harmonic transition-state theory on optB88-vdW//rev-vdW-DF2 run on H-transfer step from adsorbed HCHO to the Rh(111) surface, HCHO* → HCO* + H* (remark: the same calculation in rev-vdW-DF2 missed its lab check on barriers) finished: log10 of the forward rate constant in s⁻¹ (200 °C) = 12.1, log10 of the forward rate constant in s⁻¹ (300 °C) = 12.3, log10 of the forward rate constant in s⁻¹ (400 °C) = 12.5, log10 of the backward rate constant in s⁻¹ (300 °C, per site at unit coverages) = 7.2, log10 of the reaction probability per collision from the gas (300 °C) = 0.0
r²SCAN+rVV10 on rescaled rev-vdW-DF2 geometries run on substitutional Mn impurity at a lattice site 2.2 Å beneath the (110) surface of Ta (remark: the same calculation in rev-vdW-DF2 missed its lab check on pure metals; a lower magnetic state may have been missed; reference state: a lower magnetic state may have been missed) finished: segregation energy (from the like site 4.6 Å deep, negative if this site is favored) = 0.08 eV
r²SCAN run on layered hexagonal (held flat) GaN with Mg on 8.33% of the cation sites and Si on 8.33% of the cation sites, stress-free, one quasi-random Ga40Mg4Si4N48 cell (remark: not checked against measurements) finished: lattice constant a = 3.307 Å, lattice constant c = 4.638 Å
transition-state theory on optB88-vdW//r²SCAN+rVV10 run on hydroxylated monoclinic ZrO2(-111), with 4.5 bridging OH per nm², carrying the product of O-H* + Ru(tmm)(CO)3 → O-Ru(CO)3(tmm·H)*, reaction Ru(CO)3(tmm·H)* + H2 → Ru(CO)2(tmm·H)(H2)* + CO, A = 1.33 nm², P = 10 Pa (remark: not checked against measurements) finished: Arrhenius activation energy of desorption of the gaseous product (250 °C) = 0.36 eV, log10 of the rate constant of desorption of the gaseous product in s⁻¹ (250 °C) = 11.8
HSE06 on r²SCAN geometries run on amorphous indium zinc oxide with an atomic In:Zn ratio of 5:1, In atom (bonded to 6 O; 2.97 Å from the defect) at an O vacancy holding one H (charge +1; as H on metal; the missing O was bonded to 3 In; nearest metals In at 2.1 Å, In at 2.3 Å, In at 2.5 Å, In at 3.1 Å and In at 3.2 Å) (remark: such values missed their lab check, which had only other elements; a learned potential made the glass) finished: quadrupole coupling C_Q of ¹¹⁵In = 209 MHz
r²SCAN + defect scattering theory run on Ni2Si (dinickel silicide) in Pnma, oxygen in an interstitial position (remark: not checked against measurements) finished: residual resistivity in the dilute limit (averaged over directions) = 23.3 μΩ cm per at.%, residual resistivity in the dilute limit (along a) = 22.6 μΩ cm per at.%, residual resistivity in the dilute limit (along b) = 21.9 μΩ cm per at.%, residual resistivity in the dilute limit (along c) = 25.5 μΩ cm per at.%
PBEsol on HSE06 geometries run on diamond cubic Si in Fd-3m, Ge on Si's site next to N on Si's site, charge 0, spin 1/2, about C3v symmetry, nucleus: Si with 4 Si at 2.34 to 2.36 Å, 3.84 Å from the atom with the most spin, mean of 6 alike (remark: sensitive to the k-mesh; the isotropic part lacks core polarization) finished: isotropic ²⁹Si hyperfine coupling a = -4.09 MHz, axial ²⁹Si hyperfine coupling b (A∥ = a + 2b) = 0.23 MHz
r²SCAN run on amorphous In2O3, O atom (bonded to 4 In; 2.95 Å from the defect) at interstitial H (charge -1; as a hydroxyl; nearest metals In at 2.7 Å, In at 2.7 Å, In at 2.8 Å, In at 3.0 Å and In at 3.1 Å) (remark: such values missed their lab check; a learned potential made the glass; it may ionize in a larger cell; metals trap two of the electrons, and in HSE06 such forms are almost never as stable as charge +1) finished: quadrupole coupling C_Q of ¹⁷O = -2.72 MHz, field-gradient asymmetry η = 0.40
ωB97M-V/C-PCM//B3LYP-D4 with no outer waters and a literature proton hydration energy run on addition of H2O to aqueous [RuO4] with loss of H⁺ to form [RuO4(OH)]⁻ (remark: the same calculation in ωB97M-V/SMD missed its lab check) finished: pKa at 25 °C = 21.5
transition-state theory on r²SCAN+rVV10 run on clean (110) surface of molybdenum, tricarbonyl(cycloheptatriene)molybdenum adsorbed on a full inhibitor layer of 3-hexyne (bound by hexyne → C6H9* + ½ H2; 3.3 per nm²), less one molecule per cell,, A = 1.54 nm², P = 10 Pa (remark: not checked against measurements; with estimated vibrations) finished: log10 of the equilibrium fractional coverage by the intact molecule, ignoring reactions (250 °C) = -9.8
r²SCAN+rVV10 on rescaled rev-vdW-DF2 geometries run on C in place of one Si atom in the top plane of the Si-terminated C49-TiSi2(021) surface, axes a < c < b (remark: the same calculation in rev-vdW-DF2 missed its lab check on pure metals; the real surface would probably be partly covered by its own adatoms) finished: substitution energy (C taken from gaseous CH4 minus 2 H2, Si returned to solid Si) = 2.20 eV, segregation energy (from the like site 5.4 Å deep, negative if this site is favored) = -0.86 eV
r²SCAN+rVV10//rev-vdW-DF2 run on H-transfer step from adsorbed Co(C2H5)Cl to the Co(0001) surface, Co(C2H5)Cl* → Co(C2H4)Cl* + H* (remark: the same calculation in rev-vdW-DF2 missed its lab check) finished: activation barrier from the adsorbed reactant = 0.56 eV
PBEsol at r²SCAN's lattice run on β-trisilicon tetranitride, carbon–carbon defect pair (C(N)–C(Si)), charge -3, C1 symmetry, local vibrational mode: the highest of 2 found about its light atoms, mainly a stretch of C-C (remark: further local modes may be missing) finished: harmonic wavenumber = 1450 cm-1
DD-RSH-CAM run on zinc-blende AlAs in F-43m, P on Al's site finished: emission width at 300 K (hole capture at charge 0) = 0.27 eV
r²SCAN+rVV10//rev-vdW-DF2 run on HF adsorbed on the (100) facet of RuAl with Al as the terminating layer (remark: the same calculation in rev-vdW-DF2 missed its lab check on binding energies; some starts fell apart, so it may be short-lived) finished: harmonic free energy of adsorption at 10 Pa (200 °C) = 0.60 eV, harmonic free energy of adsorption at 10 Pa (300 °C) = 0.80 eV, harmonic free energy of adsorption at 10 Pa (400 °C) = 0.99 eV
PBEsol run on w-Al0.75Sc0.25N with 6.25% Zr and 2.08% compensating vacancies on the cation sublattice, zero stress, single Al32Sc12Zr3N48 SQS, homogeneous polarization switching via the nonpolar h-BN-like phase (remark: the same calculation in r2SCAN+rVV10 missed its lab check; real films switch at far lower fields) finished: intrinsic coercive field from the path's steepest slope (forward) = 9.4 MV/cm, intrinsic coercive field from the path's steepest slope (backward) = 8.7 MV/cm
rev-vdW-DF2 run on H-transfer step from adsorbed RuO3(OH) to the Ru(10-11) surface, RuO3(OH)* → RuO4* + H* (remark: the barrier may be far too high, as the path may not begin at the reactant's lowest pose) finished: O-H distance in the transition state (breaking bond) = 1.45 Å, magnitude of the transition state's imaginary frequency (rigid slab) = 1237 cm-1, net Bader charge on the adsorbate in the transition state = -2.24 e, zero-point correction to the forward barrier = -0.23 eV
HSE06 on r²SCAN geometries run on amorphous In-Ga-Zn oxide (In:Ga:Zn = 1:2:1), O atom (bonded to 3 Ga; 2.93 Å from the defect) at an O vacancy (charge 0; the missing O was bonded to 1 In and 2 Ga; nearest metals Ga at 1.4 Å, In at 1.7 Å, Ga at 2.9 Å, Zn at 3.3 Å and Ga at 3.4 Å) (remark: such values missed their lab check; a learned potential made the glass) finished: quadrupole coupling C_Q of ¹⁷O = 3.66 MHz
r²SCAN+rVV10 run on slab model of the monoclinic Hf0.5Zr0.5O2 (111) surface (P21/c, free-standing, 5 cation layers), Hf and Zr on alternating planes, each surface covered with 4 H2O per 49 Å² cell (remark: not checked against measurements; sensitive to the arrangement of H) finished: effective coordination number in cation layer 1 (counted from the face with the higher vacuum level) = 6.7, effective coordination number in cation layer 2 (counted from the face with the higher vacuum level) = 6.7, effective coordination number in cation layer 3 (counted from the face with the higher vacuum level) = 6.7, effective coordination number in cation layer 4 (counted from the face with the higher vacuum level) = 6.7, effective coordination number in cation layer 5 (counted from the face with the higher vacuum level) = 6.7
ωB97M-V/C-PCM//B3LYP-D4 run on Si–O bond-breaking step in the wet etching of SiO2 (modeled by the Si(OSiH3)2(OH)-OSiH3 cluster) by CH3COOH(aq), associative pathway, 3 additional explicit waters, etchant concentration 1 mol/L (remark: this method missed its lab check; in ωB97M-V/SMD it lies below a neighboring minimum, so is no barrier from that side) finished: Gibbs energy of the first transition state relative to the separated reactants (Si-O forms and 2 H transfers, 25 °C) = 83.3 kJ/mol, Gibbs energy of the second transition state relative to the separated reactants (H transfer, 25 °C) = 77.1 kJ/mol
transition-state theory with Eckart tunneling on PW6B95-D3(BJ)//ωB97X-D3(BJ) run on gas-phase reaction HfCpCl3 + Si(OH)3(Si(OH)3) → Hf(Si(OH)3)CpCl2 + SiCl(OH)3, second reactant: a molecular model of an oxygen vacancy, which is an Si-Si bond; surface modeled: silica (remark: not checked against measurements; another of the model's groups binds in the highest saddle, which may lie too low; a far lower saddle may exist) finished: log10 of the rate constant in cm³ molecule⁻¹ s⁻¹ (100 °C, high-pressure limit) = -23.8, log10 of the rate constant in cm³ molecule⁻¹ s⁻¹ (200 °C, high-pressure limit) = -22.8, log10 of the rate constant in cm³ molecule⁻¹ s⁻¹ (300 °C, high-pressure limit) = -22.1, log10 of the rate constant in cm³ molecule⁻¹ s⁻¹ (400 °C, high-pressure limit) = -21.6
r²SCAN + Boltzmann transport with electron-phonon scattering run on Ga3Pt2 in P-3m1 (remark: this method missed its lab check on Hall coefficients for a constant mean free path) finished: ordinary weak-field Hall coefficient at 295 K (negative if electron-like) (field along a) = 5.61 ×10⁻¹⁰ m³/C, ordinary weak-field Hall coefficient at 295 K (negative if electron-like) (field along c) = 4.89 ×10⁻¹⁰ m³/C, ordinary weak-field Hall coefficient at 295 K (negative if electron-like) (averaged over directions) = 5.37 ×10⁻¹⁰ m³/C, phonon-limited Hall mobility at 295 K (from the means over directions) = 24 cm²/(V s)
LC-ωPBE-D3(BJ)/SMD//B3LYP-D4 run on cleavage of the Si–Br bond by water, assisted by HF, in the SiH(SiH3)2–Br cluster model of halogen-etched silicon in aqueous solution, associative pathway, 3 additional explicit waters, etchant concentration 1 mol/L (remark: this method missed its lab check; the change with temperature is unreliable; rough, as its top isn't a saddle) finished: log10 of the Eyring rate per bond in s⁻¹ (80 °C, 1 mol/L of etchant) = 6.6
PBEsol run on 3C-carborundum in F-43m, gold dopant on a silicon site, neutral charge state, spin magnetic moment 3 μ_B (remark: from a small supercell, whose images affect the defect strongly) finished: distance from Au to C (the 4 nearest C) = 2.11 Å, stretching force constant between Au and C (the 4 nearest C) = 7.2 eV/Å²